Calculated properties

With HSE12, we obtain for La2RhPdB2N2 in P-4m2 a lowest optical phonon at the zone centre (negative if imaginary) of 114.1 cm⁻¹.

Experiment gives PtCe (Cmcm) a formation enthalpy of -207.6 kJ/mol (298 K, high temperature calorimetry). With PBEsol, we obtain for PtCe in Cmcm an energy of formation of -1.0 eV/atom.

With PET-OMAD-S (machine-learned potential), we obtain for In₂Cu₂ZnS₅ in P1 a shear modulus (Hill average) of 25.40 GPa, a Young's modulus (Hill average) of 68.14 GPa, a Poisson's ratio (Hill average) of 0.341, a longitudinal speed of sound in a polycrystal of 4.723 km/s, a transverse speed of sound in a polycrystal of 2.319 km/s and an elastic Debye temperature of 283.4 K.

Experimentally, HfO2 (phase not stated) has a band gap of 5.6 eV (approximate, gate dielectric). Calculations on cotunnite HfO2 in Pnma (-1% uniaxial strain along [010]) with PBEsol yield a theoretical band gap of 3.1 eV.

Calculations on HgPb₅Se₆ in C2/m ((001) biaxial strain, ε∥ = +1.5%, ε⊥ = 0) with GFN1-xTB (tight binding) yield an energy relative to the unstrained cell of 6.493 meV/atom and a mean in-plane stress, positive in tension of 2.660 GPa.

Calculations on Ga₃OsMg₂ in R3̄m with SevenNet-l3i5 (machine-learned potential) yield an elastic constant C44 of 40.22 GPa, a highest zone-centre vibration of the computed cell of 302.1 cm⁻¹, a Poisson's ratio (Hill average) of 0.378, a longitudinal speed of sound in a polycrystal of 4.490 km/s, a transverse speed of sound in a polycrystal of 1.990 km/s and an elastic Debye temperature of 261.1 K.

Calculations on CaRh3Ge2 in P6/mmm with HSE06 yield a bulk modulus of 153 GPa.

With rev-vdW-DF2, we obtain for ScICl in C2/m a volume of 27 Å³/atom.